Simulation summary

[SevenNet-0 (machine-learned potential)] tetragonal RbNa₂TeF [#123]: shear modulus (VRH average) = 10.91 GPa, Hill Young's modulus EH = 28.61 GPa, elastic stiffness coefficient c11 = 43.39 GPa, elastic stiffness coefficient c12 = 27.19 GPa, elastic stiffness coefficient c13 = 9.48 GPa, elastic stiffness coefficient c33 = 49.65 GPa
[PET-OMat-S (machine-learned potential)] tetragonal ScRhCuSi₂ [#119]: shear modulus (VRH average) = 50.20 GPa, Hill Young's modulus EH = 134.2 GPa, elastic stiffness coefficient c11 = 165.6 GPa, elastic stiffness coefficient c12 = 103.9 GPa, elastic stiffness coefficient c13 = 123.4 GPa, elastic stiffness coefficient c33 = 235.9 GPa
[PET-OMAD-S (machine-learned potential)] MgRh2Si [Fm-3m]: shear modulus (VRH average) = 81.44 GPa, Hill Young's modulus EH = 213.9 GPa, elastic stiffness coefficient c11 = 294.5 GPa, elastic stiffness coefficient c12 = 138.9 GPa, elastic stiffness coefficient c44 = 83.98 GPa, isotropic Poisson ratio (VRH) = 0.313
[Stillinger-Weber (force field)] Cd7S4Te3 [Imm2]: shear modulus (VRH average) = 28.64 GPa, Hill Young's modulus EH = 72.42 GPa, Γ-point frequency of the computational cell's topmost phonon branch = 365.2 1/cm, isotropic Poisson ratio (VRH) = 0.264, longitudinal sound speed in the polycrystalline material = 4.065 km s⁻¹, vt (polycrystal) = 2.301 km s⁻¹
[MACE-MPA-0 (machine-learned potential)] orthorhombic In₅Ge [#65] (remark: doubtful: it relaxed to a cell whose proportions differ from the given one's by over 8%): shear modulus (VRH average) = 4.00 GPa, Hill Young's modulus EH = 11.57 GPa, isotropic Poisson ratio (VRH) = 0.447, longitudinal sound speed in the polycrystalline material = 2.457 km s⁻¹, vt (polycrystal) = 0.760 km s⁻¹, elastic Debye temperature θD = 87.14 K
[MACE-MPA-0 (machine-learned potential)] orthorhombic ordered Ta₀.₅Nb₀.₅W₂ [#35]: shear modulus (VRH average) = 103.8 GPa, Hill Young's modulus EH = 278.6 GPa, isotropic Poisson ratio (VRH) = 0.342, longitudinal sound speed in the polycrystalline material = 5.090 km s⁻¹, vt (polycrystal) = 2.496 km s⁻¹, elastic Debye temperature θD = 326.1 K
[MACE-MPA-0+D3(BJ) (machine-learned potential)] rhombohedral CaIn₂TiO₆ [#146]: shear modulus (VRH average) = 56.00 GPa, Hill Young's modulus EH = 149.0 GPa, elastic stiffness coefficient c11 = 244.2 GPa, elastic stiffness coefficient c12 = 128.7 GPa, elastic stiffness coefficient c13 = 93.70 GPa, elastic stiffness coefficient c33 = 208.8 GPa
[PET-MAD-S 1.6 (machine-learned potential)] trigonal SrV₂PdS₈ [#147]: shear modulus (VRH average) = 13.06 GPa, Hill Young's modulus EH = 35.50 GPa, elastic stiffness coefficient c11 = 58.27 GPa, elastic stiffness coefficient c12 = 37.75 GPa, elastic stiffness coefficient c13 = 31.24 GPa, elastic stiffness coefficient c33 = 60.10 GPa
[DFT (PBEsol)] cubic Ti₆PtAg [#200]: shear modulus (VRH average) = 58.86 GPa, Hill Young's modulus EH = 156.3 GPa, elastic stiffness coefficient c11 = 259.1 GPa, elastic stiffness coefficient c12 = 97.77 GPa, elastic stiffness coefficient c44 = 47.58 GPa, isotropic Poisson ratio (VRH) = 0.328
[PET-OMAD-S (machine-learned potential)] Ge5SSe3Te [R3m]: shear modulus (VRH average) = 24.88 GPa, Hill Young's modulus EH = 62.86 GPa, elastic stiffness coefficient c11 = 97.67 GPa, elastic stiffness coefficient c12 = 29.68 GPa, elastic stiffness coefficient c13 = 32.73 GPa, elastic stiffness coefficient c33 = 43.65 GPa
[rVV10] Pt3Se4TeS [Cm]: shear modulus (VRH average) = 30.34 GPa, Hill Young's modulus EH = 76.91 GPa, Γ-point frequency of the computational cell's topmost phonon branch = 257.7 1/cm, E_mix (ref. Pt₃Se₄Te₂ and Pt₃Se₄S₂, both C2/m) = 5.398 meV atom⁻¹, isotropic Poisson ratio (VRH) = 0.268, longitudinal sound speed in the polycrystalline material = 3.291 km s⁻¹
[MACE-MPA-0 (machine-learned potential)] rhombohedral Au₂Cu₃ [#166]: shear modulus (VRH average) = 37.22 GPa, Hill Young's modulus EH = 100.9 GPa, elastic stiffness coefficient c11 = 168.3 GPa, elastic stiffness coefficient c12 = 86.64 GPa, elastic stiffness coefficient c13 = 83.93 GPa, elastic stiffness coefficient c33 = 208.6 GPa
[MACE-MPA-0 (machine-learned potential)] rhombohedral CaLa₂SnO₆ [#146]: shear modulus (VRH average) = 50.92 GPa, Hill Young's modulus EH = 130.2 GPa, elastic stiffness coefficient c11 = 199.6 GPa, elastic stiffness coefficient c12 = 95.21 GPa, elastic stiffness coefficient c13 = 55.26 GPa, elastic stiffness coefficient c33 = 118.3 GPa
[SevenNet-l3i5 (machine-learned potential)] tetragonal BaCuTe₂ [#119]: shear modulus (VRH average) = 17.79 GPa, Hill Young's modulus EH = 47.24 GPa, elastic stiffness coefficient c11 = 75.45 GPa, elastic stiffness coefficient c12 = 25.76 GPa, elastic stiffness coefficient c13 = 35.81 GPa, elastic stiffness coefficient c33 = 66.10 GPa
[DFT (PBEsol)] tetragonal Sc₃Rh₂Ag [#123]: shear modulus (VRH average) = 41.39 GPa, Hill Young's modulus EH = 111.5 GPa, elastic stiffness coefficient c11 = 176.0 GPa, elastic stiffness coefficient c12 = 104.3 GPa, elastic stiffness coefficient c13 = 96.64 GPa, elastic stiffness coefficient c33 = 148.7 GPa
[PET-MAD-S 1.6 (machine-learned potential)] trigonal Ga₂InN₂As [#156]: shear modulus (VRH average) = 49.19 GPa, Hill Young's modulus EH = 128.7 GPa, elastic stiffness coefficient c11 = 175.8 GPa, elastic stiffness coefficient c12 = 75.07 GPa, elastic stiffness coefficient c13 = 71.22 GPa, elastic stiffness coefficient c33 = 223.6 GPa
[PET-OMat-S (machine-learned potential)] tetragonal MgHfZn [#107]: shear modulus (VRH average) = 38.10 GPa, Hill Young's modulus EH = 97.13 GPa, elastic stiffness coefficient c11 = 106.9 GPa, elastic stiffness coefficient c12 = 62.81 GPa, elastic stiffness coefficient c13 = 54.51 GPa, elastic stiffness coefficient c33 = 92.99 GPa
[PET-MAD-S 1.6 (machine-learned potential)] monoclinic K₂HSI [#11]: shear modulus (VRH average) = 7.29 GPa, Hill Young's modulus EH = 18.57 GPa, isotropic Poisson ratio (VRH) = 0.274, longitudinal sound speed in the polycrystalline material = 3.050 km s⁻¹, vt (polycrystal) = 1.703 km s⁻¹, elastic Debye temperature θD = 178.8 K
[r2SCAN meta-GGA] triclinic Au₂HgGeTeSSe₂ [#1] (remark: doubtful: it relaxed to a cell whose proportions differ from the given one's by over 8%): shear modulus (VRH average) = 9.08 GPa, Hill Young's modulus EH = 23.92 GPa, isotropic Poisson ratio (VRH) = 0.318, longitudinal sound speed in the polycrystalline material = 2.122 km s⁻¹, vt (polycrystal) = 1.097 km s⁻¹
[DFT (PBEsol)] triclinic CsZnInBr₅Cl [#1]: shear modulus (VRH average) = 6.06 GPa, Hill Young's modulus EH = 16.09 GPa, Γ-point frequency of the computational cell's topmost phonon branch = 237.5 1/cm, E_mix (ref. CsZnInCl₆ and CsZnInBr₆, both P312) = -0.087 meV atom⁻¹, isotropic Poisson ratio (VRH) = 0.329, longitudinal sound speed in the polycrystalline material = 2.465 km s⁻¹
[MACE-MPA-0+D3(BJ) (machine-learned potential)] rhombohedral HfSn₂S₃Se₃ [#146]: shear modulus (VRH average) = 17.72 GPa, Hill Young's modulus EH = 44.59 GPa, elastic stiffness coefficient c11 = 96.10 GPa, elastic stiffness coefficient c12 = 31.45 GPa, elastic stiffness coefficient c13 = 11.78 GPa, elastic stiffness coefficient c33 = 28.92 GPa
[PET-OMat-S (machine-learned potential)] tetragonal CrCo₈ [#139]: shear modulus (VRH average) = 106.3 GPa, Hill Young's modulus EH = 260.1 GPa, elastic stiffness coefficient c11 = 328.4 GPa, elastic stiffness coefficient c12 = 27.20 GPa, elastic stiffness coefficient c13 = 115.3 GPa, elastic stiffness coefficient c33 = 236.8 GPa
[MACE-MPA-0 (machine-learned potential)] tetragonal Pb₃ZrTi₂O₉ [#99]: shear modulus (VRH average) = 22.74 GPa, Hill Young's modulus EH = 60.90 GPa, elastic stiffness coefficient c11 = 165.0 GPa, elastic stiffness coefficient c12 = 79.69 GPa, elastic stiffness coefficient c13 = 49.98 GPa, elastic stiffness coefficient c33 = 44.92 GPa
[DFT (PBEsol)] In6GaSb2As5 [R3m]: shear modulus (VRH average) = 25.24 GPa, Hill Young's modulus EH = 65.27 GPa, elastic stiffness coefficient c11 = 90.76 GPa, elastic stiffness coefficient c12 = 36.01 GPa, elastic stiffness coefficient c13 = 30.14 GPa, elastic stiffness coefficient c33 = 98.65 GPa